DFT results

Within r2SCAN+U, Zn2Mn3O8 (C2/m) (at T = 600 K) is found to have a lattice thermal conductivity (a) of 4.7 W/(m K), a lattice thermal conductivity (b) of 6.1 W/(m K) and a lattice thermal conductivity (c) of 7.8 W/(m K). Sr2YbSbO6 (P21/c) (at T = 300 K) was studied in r²SCAN, where its lattice thermal conductivity (a) equals 3.6 W/(m K), its lattice thermal conductivity (b) equals 3.4 W/(m K) and its lattice thermal conductivity (c) equals 3.5 W/(m K). Within r2SCAN+U, MnSn2O6 (P42/mnm) (at T = 600 K) is found to have a lattice thermal conductivity (a) of 12 W/(m K), a lattice thermal conductivity (b) of 12 W/(m K) and a lattice thermal conductivity (c) of 14 W/(m K). In the lab, ZnS (phase not stated) shows a thermal conductivity of 27 W/(m K) (grade ZnS(m)). In the lab, ZnS (wurtzite, P63mc) shows a thermal conductivity of 27 W/(m K) (in the basal plane). Within r²SCAN, 10H-ZnS (P63mc) (at 300 K) is found to have a lattice thermal conductivity (a) of 30 W/(m K), a lattice thermal conductivity (b) of 30 W/(m K) and a lattice thermal conductivity (c) of 23 W/(m K).